Computed values

Calculations on cubic HoTl(110) grown on orthorhombic Nb3B4(001) with r2SCAN+rVV10 yield an interface separation energy of 3.49 J m⁻², a shortest distance across the interface of 2.91 angstrom and a contact potential difference Φ(HoTl) − Φ(Nb3B4) of -0.242 eV.
With r2SCAN+rVV10, we obtain for hexagonal Nb4AlC3(0001) grown on tetragonal PbTiO3(100) (remark: this method failed a lab check: work of separation) an interface separation energy of 2.87 J m⁻².
With r2SCAN+rVV10 with HSE06 band edges, we obtain for cubic Pd3Sn(100)/tetragonal Na3PaF8(001) (remark: this method failed a lab check: a barrier's change between two metals on one substrate) a Schottky barrier to the conduction band of 1.94 eV and a Schottky barrier to the valence band of 4.37 eV.
Calculations on Gd in contact with AlP(001) with r2SCAN yield a γ_int of -2.13 J m⁻².
With r2SCAN, we obtain for K in contact with AlGaAs2(001) a γ_int of -0.312 J m⁻².
Calculations on Ta3Si on amorphous HfSiO4 with r2SCAN with HSE06 band edges (remark: a learned potential made the glass; doubtful) yield a Schottky barrier to the valence band of 4.61 eV.
With r2SCAN+rVV10, we obtain for Fd-3m NdMg2(100) on I4/mmm Y2BiO2(001) an interface separation energy of 2.19 J m⁻², a shortest distance across the interface of 2.89 angstrom and a contact potential difference Φ(NdMg2) − Φ(Y2BiO2) of -1.87 eV.
Calculations on P63/mmc RhTe(10-11) on I4/mmm Ca4As2O(101) with r2SCAN+rVV10 (remark: this method failed a lab check: work of separation) yield an interface separation energy of 1.13 J m⁻².
With r2SCAN+rVV10, we obtain for cubic HfN(100) grown on tetragonal Mo2B(101) an interface separation energy of 3.41 J m⁻², a shortest distance across the interface of 2.17 angstrom and a contact potential difference Φ(HfN) − Φ(Mo2B) of -1.88 eV.
With r2SCAN+rVV10 with HSE06 band edges, we obtain for fcc Ag(110)/cubic InSb(110), lattice match 2 (remark: this method failed a lab check: a barrier's change between two metals on one substrate) a Schottky barrier to the conduction band of -0.0982 eV and a Schottky barrier to the valence band of 0.187 eV. In experiments on Ag on InSb, the Schottky barrier for electrons is 0.18 eV.
Calculations on Fm-3m Ag(111) on R-3c LaAlO3(0001), fit 3 with r2SCAN+rVV10 with HSE06 band edges (remark: this method failed a lab check: a barrier's change between two metals on one substrate) yield a Schottky barrier to the conduction band of 1.28 eV and a Schottky barrier to the valence band of 3.96 eV.
With HSE06 + spin-orbit coupling, we obtain for the Al0.9375In0.0625N–Ga0.1875Al0.8125N heterointerface, pseudomorphic on GaN(0001) (remark: this method failed a lab check: barrier for holes) a ΔE_v (Al0.9375In0.0625N relative to Ga0.1875Al0.8125N) of -0.0516 eV.
Calculations on tetragonal SnF4(001)/orthorhombic Sr2Ta2O7(010) with r2SCAN+rVV10 with HSE06 band edges yield a ΔE_v (SnF4 relative to Sr2Ta2O7) of -4.51 eV and a ΔE_c (SnF4 relative to Sr2Ta2O7) of -3.33 eV.
Calculations on fcc Au(111)/hexagonal CuAlO2(11-20), lattice match 2 with r2SCAN+rVV10 with HSE06 band edges (remark: this method failed a lab check: a barrier's change between two metals on one substrate) yield a Schottky barrier to the conduction band of 2.50 eV and a Schottky barrier to the valence band of 1.01 eV.
With r2SCAN+rVV10 with HSE06 band edges, we obtain for F-43m SiC(110) on P-3m1 Mg3Sb2(0001) a ΔE_v (SiC relative to Mg3Sb2) of -1.10 eV and a ΔE_c (SiC relative to Mg3Sb2) of 0.603 eV.
Calculations on orthorhombic BiInO3(010)/cubic BeS(110) with r2SCAN+rVV10 with HSE06 band edges yield a ΔE_v (BiInO3 relative to BeS) of -0.701 eV and a ΔE_c (BiInO3 relative to BeS) of -0.941 eV.
Calculations on tetragonal SrO2(001)/tetragonal GeO2(100) with r2SCAN+rVV10 with HSE06 band edges yield a ΔE_v (SrO2 relative to GeO2) of 2.98 eV and a ΔE_c (SrO2 relative to GeO2) of 3.94 eV.
Calculations on cubic NaCl(100)/tetragonal SnO2(100), lattice match 2 with r2SCAN+rVV10 with HSE06 band edges yield a ΔE_v (NaCl relative to SnO2) of 0.548 eV and a ΔE_c (NaCl relative to SnO2) of 4.38 eV.
With r2SCAN+rVV10 with HSE06 band edges, we obtain for bcc Ta(110)/cubic ZnS(110) (remark: this method failed a lab check: a barrier's change between two metals on one substrate) a Schottky barrier to the conduction band of 0.700 eV and a Schottky barrier to the valence band of 2.70 eV. Experiment gives Ta on ZnS a Schottky barrier for electrons of 1.1 eV (300 K, n-type, highest reported value).
With r2SCAN+rVV10, we obtain for tetragonal V3B2(100) grown on monoclinic LaTaO4(100), lattice match 2 (remark: this method failed a lab check: work of separation) an interface separation energy of 2.28 J m⁻².
Calculations on hexagonal MoS2(0001)/tetragonal CuInS2(101) with r2SCAN+rVV10 with HSE06 band edges yield a ΔE_v (MoS2 relative to CuInS2) of -0.00112 eV and a ΔE_c (MoS2 relative to CuInS2) of 0.257 eV.
With r2SCAN+rVV10 with HSE06 band edges, we obtain for cubic Si(100)/tetragonal AcOBr(001) a ΔE_v (Si relative to AcOBr) of 2.72 eV and a ΔE_c (Si relative to AcOBr) of -1.34 eV.
Calculations on Cmcm TiSi2(010) on P63/mmc Ti(0001) with r2SCAN+rVV10 yield an interface separation energy of 5.07 J m⁻², a shortest distance across the interface of 2.61 angstrom and a contact potential difference Φ(TiSi2) − Φ(Ti) of 0.598 eV.
Calculations on P42/mnm MgF2(110) on R-3m NiBr2(0001), fit 2 with r2SCAN+rVV10 with HSE06 band edges yield a ΔE_v (MgF2 relative to NiBr2) of -3.96 eV and a ΔE_c (MgF2 relative to NiBr2) of 2.39 eV.
With r2SCAN+rVV10, we obtain for Bi(0001) on a bixbyite-structured Sc2O3(110) substrate (remark: this method failed a lab check: a work of adhesion's change between two substrates) a work of interfacial separation per unit area of 0.410 J m⁻², a work of adhesion (capped at twice the metal surface energy) of 0.415 J m⁻² and a contact angle θ of 70.6 deg.
With r2SCAN+rVV10, we obtain for tetragonal K2HgO2(001) grown on cubic GaAs(100), lattice match 2 an interface separation energy of 0.705 J m⁻², a shortest distance across the interface of 1.97 angstrom and an interface dipole (ID) of -3.63 eV.
Calculations on cubic BaZrO3(100)/orthorhombic InBr(010) with r2SCAN+rVV10 with HSE06 band edges yield a ΔE_v (BaZrO3 relative to InBr) of -2.46 eV and a ΔE_c (BaZrO3 relative to InBr) of 0.915 eV.
Calculations on I4/mmm Pt2Si(112) on F-43m GaAs(110) with r2SCAN+rVV10 yield a shortest distance across the interface of 2.47 angstrom and an interface dipole (ID) of 0.768 eV.
With r2SCAN, we obtain for intermetallic BaAg2In5 (space group Immm) a mass per unit volume of 7.41 g/cm3, a ΔE vs. competing phases of 30 meV per atom, a cohesion energy of 2.78 eV per atom and an electronic DOS g(E_F) of 0.33 per eV per atom.
Calculations on Pm-3m TiTc(100) on I4/mcm Cr5B3(112) with r2SCAN+rVV10 yield an interface separation energy of 5.79 J m⁻², a shortest distance across the interface of 2.13 angstrom and a contact potential difference Φ(TiTc) − Φ(Cr5B3) of 0.254 eV.
With r2SCAN+rVV10, we obtain for trigonal HfSe2(0001) grown on trigonal La2O3(0001) an interface separation energy of 0.384 J m⁻², a shortest distance across the interface of 3.44 angstrom and an interface dipole (ID) of -0.290 eV.
Calculations on cubic TiPtSn(110)/cubic GaSb(110) with r2SCAN+rVV10 with HSE06 band edges yield a ΔE_v (TiPtSn relative to GaSb) of 0.0471 eV and a ΔE_c (TiPtSn relative to GaSb) of 0.638 eV.